First-principles data

the reaction Mo(NH3)P(PF3)* → MoP(PF3)* + NH3* on Mo/N-terminated β-Mo2N(001) / harmonic transition-state theory on rev-vdW-DF2 (remark: this method missed its lab check on barriers; the program warned about an electronic state) / log10 of the site-normalized backward rate constant in s⁻¹ at unit coverages, 300 °C 7.8
reaction W(Cp)* → W(cyclo[CCHCHCHCH])* + H* on W(110) / harmonic transition-state theory on rev-vdW-DF2 (remark: this method missed its lab check on barriers; an adsorbate's ring lies on the surface, and has nearly left its metal) / log10 of the site-normalized backward rate constant in s⁻¹ at unit coverages, 300 °C 4.0
loss of one H atom from adsorbed CH3CH2I to the Ru(0001) surface, leaving CH2CH2I* and H*, at a C2H5 precoverage of 4.9 per nm², 1.02 nm² of surface per periodic cell / harmonic transition-state theory on rev-vdW-DF2 (remark: this method missed its lab check on clean surfaces' barriers; an adsorbed state may be short-lived; the layer has a lower arrangement that the search missed; the barrier may be too high, as the path starts above the reactants' lowest state; the search may have missed a lower arrangement of the layer) / log10 of the site-normalized backward rate constant in s⁻¹ at unit coverages, 300 °C 7.7
reaction Ni(dmap)* → Ni* + dmap* on Ni/Si-terminated NiSi(111) precovered with 10.4 O per nm², 1.16 nm² cell, dmap: 1-dimethylamino-2-propoxide / harmonic transition-state theory on rev-vdW-DF2 (remark: this method missed its lab check on clean surfaces' barriers; the surface itself rearranges; the layer rearranges into a lower form than its reference; an adsorbed atom has sunk below the surface; the layer has a lower arrangement that the search missed; the search may have missed a lower arrangement of the layer; may include a further rebuilding of the surface; only an estimate, as no saddle converged; may be too fast, as any rise to the separated fragments isn't counted) / log10 of the site-normalized backward rate constant in s⁻¹ at unit coverages, 300 °C 1.2
reaction PtO(Cp)* → PtO* + (Cp)* on Pt(111) / harmonic transition-state theory on r2SCAN+rVV10//rev-vdW-DF2 (remark: the same calculation in rev-vdW-DF2 missed its lab check on barriers) / log10 of the site-normalized backward rate constant in s⁻¹ at unit coverages, 300 °C 5.5
reaction Al(EtCp)(CH3)2* → Al(CH3)2* + (EtCp)* on Al/Ru-terminated RuAl(110) / harmonic transition-state theory on rev-vdW-DF2 (remark: this method missed its lab check on barriers; further bonds break past the saddle) / log10 of the site-normalized backward rate constant in s⁻¹ at unit coverages, 300 °C 8.5 / log10 of the reaction probability per incident gas molecule at 300 °C 0.0
CHCHCCCH* fragmentation step giving C2H2* + CHCC* on a CoSi2(110) slab with an Co/Si mixed termination / harmonic transition-state theory on r2SCAN+rVV10//rev-vdW-DF2 (remark: the same calculation in rev-vdW-DF2 missed its lab check on barriers) / log10 of the site-normalized backward rate constant in s⁻¹ at unit coverages, 300 °C -0.7
SiH2Cl2* dissociation into SiH2Cl* and Cl* on Si-terminated Mo3Si(110) with 5.9 preadsorbed I atoms per nm², 1.35 nm² of surface per periodic cell / harmonic transition-state theory on optB88-vdW//rev-vdW-DF2 (remark: the same calculation in rev-vdW-DF2 missed its lab check on clean surfaces' barriers; the saddle has no imaginary mode on a rigid slab; the layer rearranges into a higher form than its reference, and a lower one may exist; DFT didn't follow the whole path) / log10 of the site-normalized backward rate constant in s⁻¹ at unit coverages, 300 °C 8.2